| Crystal | Symmetry | System | Method | Result |
|---|---|---|---|---|
| ScNiSn | P-62c | (10-11) surface, no spin | r²SCAN | surface energy per unit area 1.36 J/m² |
| (110)-oriented tetragonal Cu6NbS8Ta surface | P-4m2 | - | r²SCAN | E_vac − E_VBM 4.81 eV |
| triclinic CuMgO7P2 | P-1 | - | r²SCAN+U+rVV10 | enthalpy of formation -2.39 eV atom⁻¹ |
| monoclinic Ag5Pd6Sn | P2/m | - | r²SCAN | calculated density 11.02 g/cm³; energy above the convex hull of competing phases 19 meV/atom; atomisation energy per atom 3.71 eV atom⁻¹; DOS(EF) 0.22 per eV per atom |
| trigonal AuPd2Te6 | P-31m | - | optB86b-vdW | volume per atom 25.2 A^3/atom |
| ZrMo2O8 | P-3m1 | (0001) surface | r²SCAN+rVV10 | surface energy per unit area 0.25 J/m² |
| Ba2Cd3Bi4 | Cmce | - | r²SCAN+rVV10 | calculated density 8.47 g/cm³; energy above the convex hull of competing phases -1 meV/atom; atomisation energy per atom 2.66 eV atom⁻¹; DOS(EF) 0.32 per eV per atom |
| rhombohedral Mo3N2 | R-3m | - | r²SCAN | shear modulus μ 155 GPa; modulus of elasticity 404 GPa |